Calculated properties

At the harmonic transition-state theory on RPBE//rev-vdW-DF2 level, H2O2(a) → 2 OH(a) over Pt(111) shows a log10(k_f/s⁻¹) at 200 °C of 9.3, a log10(k_f/s⁻¹) at 300 °C of 9.9, a log10(k_f/s⁻¹) at 400 °C of 10.3, a log10 of the reverse rate constant in s⁻¹ at 300 °C, per site at unit coverages of 0.1 and a log10 of the reactive sticking probability at 300 °C of -6.3.
At the G0W0 from r2SCAN + r2SCAN relaxation energies level, Se substituting for O in rhombohedral Pb2ZrTiO6 (R3m, no. 160) (Wyckoff 9b, coordination shell 1 × Ti and 1 × Zr, mean distance 2.05 Å) (remark: a lower state may be missing; an unsure finite-size correction; the host's gap is unsure; not converged with the cell's size; not checked against measurements) shows a (+6/0) level relative to the valence band maximum of 1.31 eV.
According to ωB97M(2) with measured sublimation enthalpies, the reaction MoCp2Cl2(g) + 5/4 H2O(g) → Mo(s) + 7/4 CpH(g) + 5/4 CO(g) + 2 HCl(g) (remark: the same calculation in ωB97M-V missed its lab check) has a ΔH_rxn(298 K) of 2.56 eV.
At the LAK on r2SCAN geometries level, an O atom (bonded to 3 Ga; 3.11 Å from the defect) at interstitial H (charge -1; as a hydroxyl; nearest metals Zn at 2.3 Å, Ga at 2.4 Å, Ga at 2.5 Å, Zn at 2.6 Å and Ga at 3.3 Å) in Ga-Zn-O in the amorphous phase (Ga:Zn at. ratio 2:1) (remark: such values missed their lab check; a learned potential made the glass; it may ionize in a larger cell; metals trap two of the electrons) shows a ¹⁷O C_Q of 5.17 MHz.
At the HSE06 level, Nb substituting for Mg in MgO (charge +2, spin 1/2, about D4h symmetry, nucleus: Nb with 6 O at 2.00 to 2.09 Å, part of the defect and with the most spin) (remark: transition-metal guests' couplings missed their lab check; the orbital term is left out, and may be large) shows a dipolar ⁹³Nb hyperfine coupling T (A∥ = A_iso + 2T) of -108 MHz.
According to PBEsol ΔSCF on HSE06 geometries, an N atom (bonded to 1 H at 1.00 Å and 2 Si at 1.67 to 1.73 Å; bonded to the added H; 3.9 Å into the amorphous Si3N4 from the interface at the N face (000-1) of Al0.25Ga0.75N) at interstitial H (charge +1; 4.7 Å into the amorphous Si3N4 from the interface at the N face (000-1) of Al0.25Ga0.75N) in a stack of Si3N4/Al0.25Ga0.75N (polar faces) (remark: atoms' shifts narrowly missed their lab check; one small model of the interface; includes this model's interface dipole) has a ΔBE(N 1s) vs. the interior average of defect-free Al0.25Ga0.75N of 0.35 eV, an initial-state part of ΔE_B(N 1s) w.r.t. the mean E_B of interior sites in Al0.25Ga0.75N with the defect absent of -0.56 eV and a screening contribution to the N 1s core-level shift, referenced to the average inside the Al0.25Ga0.75N without the defect of 0.91 eV.
At the HSE06 ΔSCF on r2SCAN geometries level, an In atom (with a share of the trapped electrons; neighbours O at 2.06, 2.21, 2.22 and 2.24 Å; nearest metal In at 3.01 Å; 1.94 Å from the defect) at an O vacancy (charge 0; the missing O was bonded to 3 In; nearest metals In at 1.8 Å, In at 1.9 Å, In at 2.4 Å, Zn at 3.0 Å and In at 3.8 Å) in In-Zn-O in the amorphous phase (In:Zn at. ratio 5:1) (remark: not checked against measurements; a learned potential made the glass) shows an In 3d XPS binding energy shift vs. the mean over In atoms in the defect-free film of -0.21 eV.
According to HSE06 on r2SCAN geometries, a Ga atom (bonded to 4 O; 3.86 Å from the defect) at an O vacancy holding one H (charge +1; as H on metal; the missing O was bonded to 4 Zn; nearest metals Zn at 2.0 Å, Zn at 2.0 Å, Zn at 2.9 Å, Zn at 2.9 Å and Zn at 3.3 Å) in non-crystalline In–Ga–Zn oxide with [In]:[Ga]:[Zn] = 1:3:6 (remark: such values missed their lab check; a learned potential made the glass) has a C_Q (e²qQ/h) of ⁷¹Ga of -16.1 MHz.
According to DD-PBE0, a-InGaZnO (In:Ga:Zn = 2:3:1) with one O atom replaced by N (remark: a learned potential made the glass; not checked against measurements, and a related check on crystals missed; a single hole may be bound too weakly) has a SD of the (+1/0) CTL over sites of 0.60 eV and an intersite standard deviation of the height of the (+1/0) level above the top of the valence band of 0.54 eV.
According to HSE06 on r2SCAN geometries, an O atom (bonded to 3 In and 1 Ga; 2.57 Å from the defect) at an O vacancy (charge +2; the missing O was bonded to 2 In and 2 Ga; nearest metals In at 2.1 Å, Ga at 2.2 Å, In at 2.2 Å, Ga at 2.5 Å and Ga at 3.7 Å) in In-Ga-O in the amorphous phase (In:Ga at. ratio 2:1) (remark: such values missed their lab check; a learned potential made the glass) has a ¹⁷O C_Q of 2.92 MHz.
At the r2SCAN level, an In atom (bonded to 5 O and 1 H; to 6 O without the defect; 1.82 Å from the defect) at interstitial H (charge -1; as H on metal; nearest metals Zn at 1.7 Å, In at 1.8 Å, Zn at 2.7 Å, Zn at 2.8 Å and Zn at 3.0 Å) in non-crystalline In–Ga–Zn oxide with [In]:[Ga]:[Zn] = 2:1:3 (remark: such values missed their lab check, which had only other elements; a learned potential made the glass; usually not the lowest form at this charge; includes a lasting rearrangement of the glass; the sign means little, as η is near 1) shows a C_Q(¹¹⁵In) of -215 MHz and an asymmetry η_Q of the quadrupole coupling tensor of 0.90.
At the HISS level, F on O's site next to a vacancy of O in α-quartz SiO2 (P3221) (net spin 1 μB at charge +2 and 0 μB at charge +1, in a metastable form at charge +2) (remark: one charge is never the lowest (negative U); the pair isn't bound at some charges; such values missed their lab check) shows an effective phonon energy ħΩ in charge state +2, along the +2/+1 configuration coordinate of 23 meV, an E_rel (q = +1, from the q = +2 geometry) of 3.12 eV, a Huang–Rhys S of the final charge state +1 after a vertical transition at the geometry of charge state +2 of 63, an effective phonon energy ħΩ in charge state +1, along the +2/+1 configuration coordinate of 46 meV and a full width at half maximum of the emission band at 0 K for electron capture at charge +2 of 0.80 eV.
At the r2SCAN with half a core hole level, an O atom (of a hydroxyl; neighbours Ga at 1.94 Å (which has 5 O), Ga at 2.03 Å (6 O), Zn at 2.10 Å (4 O); H at 0.973 Å; 0.97 Å from the defect) at interstitial H (charge +1; as a hydroxyl; nearest metals Ga at 2.5 Å, Zn at 2.6 Å, Zn at 2.7 Å, Ga at 2.8 Å and Zn at 3.0 Å) in amorphous Ga-Zn oxide (Ga:Zn = 1:2) (1 eV broadening, energy scale calibrated to ZnO's measured peak) (remark: such values missed their lab check; a learned potential made the glass; includes a lasting rearrangement of the glass) shows a photon energy at which the O K-edge absorption cross section first reaches 0.25 Mb of 534.48 eV, a center of mass of the O K-edge XAS spectrum between 528 and 548 eV of 540.72 eV, an oxygen K-edge absorption peak energy (1st of 3 peaks) of 536.9 eV, an O K-edge absorption peak energy (2nd of 3 peaks) of 541.2 eV and a photon energy at the 3rd of 3 O K-edge absorption maxima of 543.6 eV.
At the HSE06 (partly with r2SCAN force constants) + T-matrix level, La substituting for In in rhombohedral ZnInGaO4 (R3m, no. 160) (modeled as ordered, uncharged defect) (remark: not checked against measurements; the real, disordered material conducts heat much less well) shows a lowest-lying phonon scattering resonance frequency, phase-shift derived, sharp or broad of 1.8 THz.
According to r2SCAN, an excess sulfur atom in a-WN (most stable site in one supercell, with W atoms at 2.34, 2.44 and 2.53 Å) (remark: a learned potential made the glass) has a vibration frequency of the softest of the three sulfur modes in a static host of 231 cm-1, a vibrational wavenumber of S in the frozen host (intermediate of three modes) of 322 cm-1 and a sulfur vibrational wavenumber in the fixed host (highest of three modes) of 383 cm-1.
According to RPBE//r2SCAN+rVV10, the etch step (*Si)2(*SiCl)SiCl + Cl(g) → (*Si)2SiCl2 + *SiCl• (Cl• breaking the Si-Si dimer bond; biaxially strained by -2%) on Si(100)-(2×1), with one Cl on each dimer atom (1.14 nm² cell) (remark: r2SCAN+rVV10 missed its lab check on barriers; a barrierless path may exist; semilocal DFT tends to lower or remove radicals' barriers; the saddle may be that of another motion; without the halogen atom's spin-orbit coupling) has an energy of the transition state relative to the isolated reactants of 0.14 eV.